Computed values

B6P3AsSb2 in P3m1; DFT (r2SCAN); elastic constant C33 348.0 GPa; elastic constant C44 113.8 GPa; Poisson's ratio (Hill average) 0.147; Vickers hardness (empirical estimate) 18.93 GPa; longitudinal speed of sound in a polycrystal 8.060 km/s; transverse speed of sound in a polycrystal 5.183 km/s
inverse Heusler Fe2CoSi in F-43m, (001) biaxial strain, ε = +3%; DFT (PBEsol); orbital moment of the most magnetic element 0.034 μB; energy relative to the unstrained cell 15.35 meV/atom; mean in-plane stress, positive in tension 8.259 GPa